Calculated properties

r2SCAN+rVV10 gives NaBaHO (F-43m) a formation energy of -1.43 eV/atom.
DD-r2SCANH with spin-orbit coupling predicts that Li4Cu2AsP (Pmn2_1, #31) has a computed band gap of 1.15 eV.
HSE06+D3 gives In2(NH2)S2Cl (Pmmn, #59) a volume of 16.6 Å³/atom.
r2SCAN+rVV10 gives ordered Mg0.25Cd0.75Te (I-42m, #121) a shear modulus of 13 GPa and a Young's modulus of 36 GPa.